First-principles data

HgY2I6 [#162] by r²SCAN+rVV10 -> in-plane electron effective mass m*ab 1.1 m_0, effective electron mass in the c direction 1.3 m_0
VCs2Br4Cl2 [#69] by r²SCAN+U+rVV10 -> electron effective mass along a 2.0 m_0, electron mass parallel to the b-axis 2.4 m_0, effective electron mass in the c direction 5.3 m_0
C11H14O3 [#1] by r²SCAN+rVV10 -> electron effective mass along a direction 2° from [100] 0.85 m_0, effective electron mass at 25° to the [1−1−1] direction 4.0 m_0, electron m* at 15° relative to the a–b plane normal 6.7 m_0
ZnK2PH [#11] by DFT (r2SCAN) -> electron m* at 6° relative to the a–b plane normal 0.61 m_0, electron mass transverse to that direction 0.55 m_0
TiFeZnLaO6 [#7] by r²SCAN+U -> electron m* at 3° relative to the a–b plane normal 6.9 m_0, electron effective mass along a direction 3° from [100] 10 m_0, electron mass parallel to the b-axis 30 m_0
OsNaCsO4 [#82] by DFT (r2SCAN) -> in-plane electron effective mass m*ab 6.1 m_0, effective electron mass in the c direction 9.6 m_0
Tb2O2S [#164] by DFT (r2SCAN) -> in-plane electron effective mass m*ab 0.60 m_0, effective electron mass in the c direction 0.82 m_0
WNaKS4 [#11] by r²SCAN+rVV10 -> electron mass parallel to the b-axis 0.57 m_0, me* along [10−1] 1.2 m_0, effective electron mass at 15° to the [101] direction 2.1 m_0
Cs4NpBr7 [C2/m] by r²SCAN+rVV10 -> electron mass parallel to the b-axis 3.3 m_0
BiCaRb [#129] by r²SCAN+rVV10 -> in-plane electron effective mass m*ab 0.18 m_0, effective electron mass in the c direction 0.24 m_0
Ba2ScMoO6 [I4/mmm] by r²SCAN+U -> in-plane electron effective mass m*ab 1.1 m_0, effective electron mass in the c direction 0.56 m_0
TaS3 [#11] by r²SCAN+rVV10 -> electron mass parallel to the b-axis 0.44 m_0, electron eff. mass (7° off the (100) normal) 0.76 m_0, electron m* at 7° relative to the c axis 1.9 m_0